DFT results

formula & symmetry & case & functional & remark & result \\
\hline
sinoite (disilicon dinitride oxide) & - & V_O defect, charge -1, spin 1/2, about C1 symmetry, nucleus: Si with 3 N at 1.79 to 1.84 Å and 1 Si at 2.38 Å, with the most spin & r²SCAN on HSE06 geometries & - & local spin population from Voronoi analysis 0.275 electrons \\
diamond cubic Si & Fd-3m & interstitial Zr, charge 0, spin 1, about C3v symmetry, nucleus: Zr with 10 Si at 2.48 to 2.83 Å, part of the defect and with the most spin & hybrid DFT (HSE06) & the ground state is unsure; not fully relaxed & local spin population from Voronoi analysis 0.583 electrons; atomic s spin population ρ_s (PAW sphere) 0.030 electrons; p-orbital spin population in the atom's PAW sphere -0.001 electrons; d contribution to the site's PAW-sphere spin magnetisation 0.347 electrons \\
ordered Hf0.5Zr0.5O2 & Pc, no. 7 & Ge_Hf defect, polar orthorhombic phase, Hf and Zr in alternate (001) planes, charge -1, spin 1/2, about C1 symmetry, nucleus: Ge with 3 O at 1.85 to 1.93 Å, part of the defect and with the most spin & PBEsol on HSE06 geometries & this charge is never the stable one & local spin population from Voronoi analysis 0.415 electrons \\
beta-silicon nitride & - & Fe_i defect, charge +1, spin 3/2, about S6 symmetry, nucleus: Si with 4 N at 1.72 to 1.75 Å, 2.8 Å from the atom with the most spin, mean of 6 alike & r²SCAN on HSE06 geometries & - & local spin population from Voronoi analysis -0.006 electrons \\
4H-SiC & P63mc & Si on C's site, 4H polytype, charge +1, spin 1/2, on the quasi-cubic site of C, about C1 symmetry, nucleus: Si with 4 Si at 2.16 to 2.22 Å, part of the defect and with the most spin & r²SCAN on HSE06 geometries & - & local spin population from Voronoi analysis 0.225 electrons \\
α-quartz silica & - & nearest-neighbor Sn_Si–C_O pair, charge +1, spin 1/2, about C1 symmetry, nucleus: Si with 4 O at 1.60 to 1.68 Å, 2.87 Å from the atom with the most spin & DD-PBE0 on HSE06 geometries & this charge is never the stable one & local spin population from Voronoi analysis 0.009 electrons \\
monoclinic HfO2 & P21/c & interstitial Ti, charge -1, spin 1/2, about C1 symmetry, nucleus: Ti with 6 O at 2.05 to 2.64 Å and 3 Hf at 2.51 to 2.79 Å, part of the defect and with the most spin & DD-PBE0 on HSE06 geometries & - & local spin population from Voronoi analysis 0.472 electrons \\
β-gallium oxide & C2/m, no. 12 & nearest-neighbor V_Ga–Si_Ga pair, charge -1, spin 1/2, on the Ga site with 4 O at a mean 1.84 Å and the Ga site with 4 O at a mean 1.84 Å, about Cs symmetry, nucleus: Ga with 4 O at 1.83 to 1.87 Å, 4.14 Å from the atom with the most spin, mean of 2 alike & PBEsol on HSE06 geometries & this charge is never the stable one & local spin population from Voronoi analysis 0.000 electrons \\
zinc-blende SiGe & F-43m & P on Si's site next to a vacancy of Si, an ordered alloy, charge 0, spin 1/2, about C1 symmetry, nucleus: P with 4 Ge at 2.38 to 2.44 Å, part of the defect, 4.58 Å from the atom with the most spin & hybrid DFT (HSE06) & the ground state is unsure & local spin population from Voronoi analysis 0.002 electrons; p-orbital spin population in the atom's PAW sphere -0.001 electrons \\